DFT results

Calculations on antisite disorder in Al2La [Fd-3m] (long-range order parameter 0.76, where 1 is ordered and 0 random) with PBEsol (remark: from only two cells; the lattice partly rebuilt itself on relaxing) yield a r.m.s. atomic displacement √⟨u²⟩ relative to the lattice sites of 0.44 Å and a maximum principal strain relative to the perfect crystal at equal volume, in any cell, ±2 percentage points of 1.4 %.

With PBEsol, we obtain for randomly placed Ag atoms on Ni sites in NiSi [Pnma] (6.2 per 100 lattice sites, or 12% of the Ni sites) a r.m.s. atomic displacement √⟨u²⟩ relative to the lattice sites of 0.11 Å and a maximum principal strain relative to the perfect crystal at equal volume, in any cell, ±2 percentage points of 1.5 %.

Calculations on randomly distributed Ta_Ir substitutional defects in Ir (iridium) [Fm-3m] (concentration of 12.0 per 100 host sites) with PBEsol yield a r.m.s. atomic displacement √⟨u²⟩ relative to the lattice sites of 0.05 Å and a maximum principal strain relative to the perfect crystal at equal volume, in any cell, ±2 percentage points of 0.1 %.

With PBEsol, we obtain for disorder due to antisite defects in Ni3Al (trinickel aluminide) [Pm-3m] (Bragg–Williams order parameter 0.90, with 1 for perfect order and 0 for complete disorder, initialized ferromagnetically) a r.m.s. atomic displacement √⟨u²⟩ relative to the lattice sites of 0.06 Å and a maximum principal strain relative to the perfect crystal at equal volume, in any cell, ±2 percentage points of 1.3 %.